DFT results

According to scalar-relativistic PBE0, a two-atom system of uncharged I and Re in free space (lowest-energy electronic solution found, head-on encounter, energy as E_CM) (remark: not checked against measurements; lacks spin-orbit coupling, which matters here) has a closest-approach distance at 1 eV of 2.039 Å, a closest-approach distance at 3 eV of 1.950 Å, a closest-approach distance at 10 eV of 1.779 Å, a closest-approach distance at 30 eV of 1.559 Å and a closest-approach distance at 100 eV of 1.274 Å. According to scalar-relativistic Hartree-Fock, a two-atom system of uncharged S and Xe in free space (lowest-energy electronic solution found, head-on encounter, energy as E_CM) (remark: not checked against measurements) has a closest-approach distance at 1 eV of 2.727 Å, a closest-approach distance at 3 eV of 2.113 Å, a closest-approach distance at 10 eV of 1.736 Å, a closest-approach distance at 30 eV of 1.459 Å, a closest-approach distance at 100 eV of 1.146 Å and a closest-approach distance at 300 eV of 0.848 Å. According to scalar-relativistic ωB97M-V, a two-atom system of uncharged K and Ir in free space (lowest-energy electronic solution found, head-on encounter, energy as E_CM) (remark: not checked against measurements) has a closest-approach distance at 300 eV of 0.846 Å, a closest-approach distance at 1000 eV of 0.617 Å and a closest-approach distance at 3000 eV of 0.4363 Å. According to scalar-relativistic PBE0, a two-atom system of uncharged Be and Mn in free space (lowest-energy electronic solution found, head-on encounter, energy as E_CM) (remark: not checked against measurements) has a closest-approach distance at 1 eV of 1.805 Å, a closest-approach distance at 3 eV of 1.483 Å, a closest-approach distance at 10 eV of 1.139 Å, a closest-approach distance at 30 eV of 0.892 Å, a closest-approach distance at 100 eV of 0.663 Å and a closest-approach distance at 300 eV of 0.4623 Å.